DFT results

At the optB88-vdW on rev-vdW-DF2 geometries level, an ordered monolayer of the carboxylic acid C13H26O2 (R-COOH → RCOO* + H*, R = dodecyl, H* on a surface anion) on bare α-Al2O3(0001) slab (1-molecule cell, 2.56 molecules/nm²) (remark: this kind of calculation missed its lab check; such changes were mostly too negative) shows a work function change upon coating (vacuum level shift, no band bending) of -0.22 eV.
According to RPBE + harmonic transition-state theory on rescaled r²SCAN geometries and vibrations, diffusion of interstitial O in Ni2Al3 [P-3m1] (slowest axis ∥ [001]) (remark: not checked against measurements; a lower path may have been missed; reaching this path from the most stable site may cost more) has a log₁₀ D (D in m²/s) at 100 °C of -47.8, a log₁₀ D (D in m²/s) at 400 °C of -29.3, a log₁₀ D (D in m²/s) at 800 °C of -20.7, an Arrhenius activation energy E_a of diffusion at 400 °C of 3.07 eV and a base-10 logarithm of the Arrhenius prefactor for diffusion in m²/s at 400 °C of -6.3.
According to optB88-vdW//rev-vdW-DF2, adsorbed SiHOC(CH3)(CHC(CH3)(O)) on CoSi2(111) with Si termination (remark: the same calculation in rev-vdW-DF2 missed its lab check) has a ΔE_f [CH4(g)/H2O(g)/SiH4(g)/H2(g) reference] of 3.22 eV.
At the PBE0-D3(BJ)/SMD//B3LYP-D4 level, the aqueous cleavage of the B-N bond of B(OH)2-NHB(NH2)2 (a cluster model of boron nitride) by OH⁻ (3 extra explicit H2O, [etchant] = 1 M, associative pathway) (remark: this method missed its lab check) shows a relative Gibbs energy of the pre-reactive complex (25 °C, separated reactants as zero) of 2.3 kJ/mol, a Gibbs energy of activation for TS1 measured from the separated reactants (B-O formation and H transfer, 25 °C) of 63.0 kJ/mol, a relative free energy ΔG of the adduct IM1 at 25 °C (separated reactants taken as zero) of 27.4 kJ/mol, a ΔG‡(TS2, H transfer) measured from the separated reactants at 25 °C of 37.9 kJ/mol, a second-intermediate free energy referenced to the free reactants (adduct, 25 °C) of 26.8 kJ/mol and a Gibbs free energy of TS3 (B-N bond cleavage) relative to the separated reactants at 25 °C of 36.9 kJ/mol.
According to r²SCAN+rVV10, one Hf atom on a freestanding ML h-BN membrane with a single B-site vacancy (V_B) (remark: this method missed its lab check) has a binding strength at the deepest site, measured from the isolated atom (positive if bound) of 12.72 eV, a transition-state energy for penetration relative to the free atom of -10.54 eV, an energy of the Hf atom at its global minimum site, bulk Hf as reference of -6.04 eV, an energy change on moving one Hf atom from the bulk to the transition state for crossing the sheet of -3.86 eV, an energy change from an adatom on the pristine sheet to the most stable site of -11.86 eV and an E_TS for penetration vs. adatom on the pristine sheet of -9.68 eV.
At the HSE06 (relaxed in HSE06) level, interstitial F in amorphous InGaZnO4 (cooled at 270 K/ps) (Fermi level at the conduction band minimum, against ½F2) (remark: a learned potential made the glass; not checked against measurements) shows a std. dev. of formation energy over sites, q = -1 of 0.26 eV.
According to HSE06, a W interstitial defect (W_i) in 4H-silicon carbide (most stable geometry for each charge state) (remark: not checked against measurements) has a change in charged-state formation energy at E_F = VBM, q = +1, hydrostatic ΔV/V = -1.5% of 333 meV, a change in charged-state formation energy at E_F = VBM, q = +1, hydrostatic ΔV/V = +1.5% of -320 meV, a formation energy at -2% (001) biaxial strain relative to the unstrained crystal, charge state +1, Fermi level at the valence band maximum of 1106 meV, a formation energy at +2% (001) biaxial strain relative to the unstrained crystal, charge state +1, Fermi level at the valence band maximum of -890 meV, an E_form(ε = -1%) − E_form(ε = 0), uniaxial σ ∥ [100], q = +1, E_F = E_V, lowest-energy orientation of 267 meV and an E_form(ε = +1%) − E_form(ε = 0), uniaxial σ ∥ [100], q = +1, E_F = E_V, lowest-energy orientation of -164 meV.
According to ωB97X-D3(BJ), gaseous Ga(allyl)2 (name: bis(allyl)gallium) has a shortest Ga–C bond length (central atom to ligand) of 2.026 Å, a longest center-to-ligand Ga–C distance of 3.510 Å and an allyl-Ga-allyl angle of 101 degrees.
At the transition-state theory on r²SCAN+rVV10 level, the reaction P (adatom) + Si (top layer) → P (top layer) + Si (adatom) (an adatom's exchange into the top layer) on clean Si0.75Ge0.25(001)-2×1, strained to the lattice of Si (−1.0%) (2.36 nm² cell) (remark: not checked against measurements; one random arrangement of the alloy) shows a log10 of the rate coefficient for crossing the barrier, in s⁻¹, at 400 °C of 4.4, a log10 of the rate coefficient for crossing the barrier, in s⁻¹, at 600 °C of 6.5, a log10 of the rate coefficient for crossing the barrier, in s⁻¹, at 800 °C of 7.8 and a log10 of the rate coefficient for crossing the barrier, in s⁻¹, at 1000 °C of 8.7.
According to HSE06 on r²SCAN geometries, an O atom (bonded to 2 In and 2 Zn; 3.85 Å from the defect) at interstitial H (charge +1; as a hydroxyl; nearest metals Zn at 2.2 Å, Ga at 2.4 Å, In at 2.5 Å, In at 2.8 Å and In at 2.9 Å) in amorphous 5:1:3 indium-gallium-zinc oxide (remark: such values missed their lab check; a learned potential made the glass) has a ¹⁷O quadrupole coupling C_Q (eQV_zz/h) of 2.14 MHz.
According to dielectric-dependent range-separated hybrid r²SCAN, N-site Pt substitutional in a freestanding hexagonal BN sheet (remark: the conduction band edge is a weakly bound state; such values missed their lab check) has an E_c − ε(0/+) of 4.50 eV and an E_c − ε(−/0) of 1.31 eV.
According to r²SCAN with HSE06 band edges, Al-site Nb (NbAl) in zinc-blende aluminum arsenide [F-43m] has a ZPL of the conduction-band-to-defect transition (initial charge state +1) of 1.30 eV, a relaxation energy for electron capture in charge state +1 of 0.15 eV, a mean phonon energy of the q → q − 1 electron-capture transition with q = +1 of 40 meV, a lower-bound Huang-Rhys factor for capture of an electron by the defect with charge +1 of 3.8, a classical barrier for nonradiative electron capture in the +1 charge state of 2.18 eV and a PL FWHM (300 K, electron capture, initial charge +1) of 0.23 eV.
At the r²SCAN + a Boltzmann size-effect model level, diiridium phosphide [Fm-3m] ((111)-oriented single crystal, current direction [10-1], completely diffuse boundary scattering at the surfaces) (remark: not checked against measurements; its bulk resistivity comes from a calculation that missed its lab check; the lattice has imaginary phonons at 295 K in one or more functionals) shows a resistivity of a 5 nm wide square wire at 295 K of 23.6 μΩ cm, a resistivity of a 10 nm wide square wire at 295 K of 13.6 μΩ cm and a resistivity of a 20 nm wide square wire at 295 K of 8.55 μΩ cm.
According to B2GP-PLYP-D3(BJ)//ωB97X-D3(BJ), the I⁻ + CFI2⁺ ion-pair channel of gas-phase CFI3 under electron impact (remark: not checked against measurements) has a 0 K thermochemical threshold energy of 6.52 eV.
At the HSE06 level, a Si dangling bond (backed by three O) near the interface of SiO2 on Si(001) (model 3) (3.6 Å into the amorphous SiO2 from interface 2, total charge 0, reaction: Si• + HCl → Si-Cl + H) (remark: one path at one site in one model; the released atom ends up bonded, not free; not checked against measurements) shows an energy of the initial state with respect to the neutral dangling bond plus free HCl of -0.06 eV, an energy of the transition state with respect to the neutral dangling bond plus free HCl of 0.36 eV and an asymptotic reaction energy (separated reactants to separated products) of -0.37 eV.
According to rev-vdW-DF2, O in place of one Si atom 5.1 Å below the Si-terminated C49-TiSi2(021) surface (axes a < c < b, O relaxes off the site) (remark: this method missed its lab check on pure metals; the real surface would probably be partly covered by its own adatoms) has a formation energy of substitutional O on the Si site relative to H2O(g) − H2(g) and Si(s) of 1.95 eV.